Calculated properties

Within r2SCAN, monoclinic HfO2 (100) twin boundary, N on O site (charge -1, one solute atom per 1.10 nm²) (remark: not checked against measurements; no finite-size charge correction) is found to have a solute binding energy at the most stable site relative to a substitutional site in bulk HfO2, negative if bound of -0.05 eV.